First-principles data

Crystal; Symmetry; Functional; Result
Sr2RuPtIn4; Amm2; r2SCAN; "mean Bader charge on strontium atoms 1.35 e; mean Bader charge on ruthenium atoms -1.10 e; mean Bader charge on platinum atoms -1.48 e; mean Bader charge on indium atoms -0.03 e"
K3Y(PO4)2; P-3m1; r2SCAN; "nearest-neighbour bond length d(P–O) 1.50 Å; nearest-neighbour bond length d(Y–O) 2.23 Å; nearest-neighbour bond length d(K–O) 2.54 Å"
WMoNi2P4; P-6m2; r2SCAN; "R at λ = 450 nm 50 %; R at λ = 550 nm 47 %; R at λ = 633 nm 47 %; R at λ = 650 nm 47 %"
MgZr2Zn3; P4/mmm; r2SCAN; "wavelength at the reflectance minimum 560 nm; R_min at the reflectivity dip 49 %"
Tl4MnPu3O12; Im-3m; r2SCAN; net magnetization 0.55 μB per atom
BaNi2Zn9; I41/amd; r2SCAN; ρλ figure of merit along the worst transport axis 18.8 ×10⁻¹⁶ Ω m²
La2GeSi; Amm2; r2SCAN; "Im ε_inter at ħω = 0.5 eV 30; Im ε_inter at ħω = 0.75 eV 24; Im ε_inter at ħω = 1 eV 21; Im ε_inter at ħω = 1.25 eV 18; Im ε_inter at ħω = 1.5 eV 18; Im ε_inter at ħω = 2 eV 16"
KNH2SO3; Pbcm; r2SCAN; "nearest-neighbour bond length d(N–H) 1.02 Å; nearest-neighbour bond length d(S–O) 1.46 Å; nearest-neighbour bond length d(K–O) 2.73 Å"
Sc3Pt2Zn9; Immm; r2SCAN; "orbital-resolved DOS at E_F for Sc 3d (eV⁻¹ per Sc atom) 1.09; orbital-resolved DOS at E_F for Pt 5d (eV⁻¹ per Pt atom) 0.17; orbital-resolved DOS at E_F for Zn 3d (eV⁻¹ per Zn atom) 0.010"
KCuCl2F; I4/mcm; r2SCAN; "ab-plane hole mass 0.76 mₑ; hole effective mass along c 6.7 mₑ"
HfMoCo4; F-43m; r2SCAN; "absorption cross section per particle volume (C_abs/V) for a small sphere immersed in water, 400 to 700 nm 10 μm²/μm³; absorption cross section per particle volume (C_abs/V) for a small sphere immersed in water, 700 to 1350 nm 3.3 μm²/μm³"
Fr2RbAsF6; Fm-3m; r2SCAN shifted to the HSE06 gap; "direct optical absorption onset E_onset at 10 μm⁻¹ 5.94 eV; absorption coefficient at 589 nm from direct transitions 0.00 per μm; ideal solar cell efficiency for a 0.5 μm thick absorber with direct absorption only 0.0 %"
Pd8AsS2; C2/m; r2SCAN; V/N 15.2 Å^3/atom
Cs2TlAg3Cl6; P4/mmm; r2SCAN+rVV10; V/N 32.4 Å^3/atom
LaRh5; Imma; r2SCAN; "electron occupation of the 5d subshell per lanthanum atom 2.0; occupied La 5d band centre relative to E_F -2.58 eV; electron occupation of the 4f subshell per lanthanum atom 0.2; occupied La 4f band centre relative to E_F -1.75 eV; electron occupation of the 4d subshell per rhodium atom 8.2; occupied Rh 4d band centre relative to E_F -2.56 eV"
Li6ZnBr8; Fm-3m; r2SCAN shifted to the HSE06 gap; "refractive index in the long-wavelength limit 1.84; ε_∞ 3.39; real part of the complex refractive index at 589 nm 1.87; Abbe value 36; direct optical absorption onset E_onset at 1 μm⁻¹ 4.80 eV; computed optical absorption onset relative to E_g 0.12 eV"